According to r²SCAN, tetragonal Y2Be2ZrO7 in P-421m has a formation energy of -3.42 eV per atom.